mBEEF predicts that γ-MoC (P-6m2) (+0.75% biaxial strain in the (0001) plane) has a volume of 10.3 Å³/atom.
PET-OMat-S (machine-learned potential) predicts that CeRhIn (P-62m, no. 189) ((0001) plane strained biaxially by +1.5%) has a volume of 22.4 Å³/atom.
PET-OMAD-S (machine-learned potential) gives BaSr3SeTe3 (Amm2) (-1% biaxial strain in the (010) plane) a volume of 35.2 Å³/atom.
SevenNet-0 (machine-learned potential) predicts that Ni2Ag2In5Bi (P3m1, no. 156) ((0001) plane strained biaxially by +3%) has a volume of 22.2 Å³/atom.